Computed values

MnNbP2O6 [No. 1]
functional: r2SCAN+U+rVV10
V/N: 12.8 Å^3/atom

CuPdTe3 [No. 11]
functional: r2SCAN+rVV10
formation energy per atom: -0.23 eV/atom

Pt2TiGe [No. 25]
functional: r2SCAN meta-GGA
remark: the magnetic order is undecided
maximum local magnetic moment: 0.07 Bohr magnetons
saturation magnetisation μ_0M_s: 0.00 T
absolute value of the spin polarization at EF: 3 %
energy gain of the FM state over the most stable alternative spin configuration: 2 meV per magnetic atom

FeCo5Ga6 [No. 71]
functional: r2SCAN meta-GGA
K0: 161 GPa

PtHfIrO6 [No. 31]
functional: r2SCAN meta-GGA
V/N: 11.3 Å^3/atom

Ti2N2S [No. 164]
functional: r2SCAN meta-GGA
shear modulus G: 87 GPa
elastic modulus: 225 GPa

FeAl [No. 123], (210) surface plane
functional: r2SCAN meta-GGA
surface energy: 2.06 J m-2

CoAu2Te5 [P-1]
functional: r2SCAN+rVV10
V/N: 26.1 Å^3/atom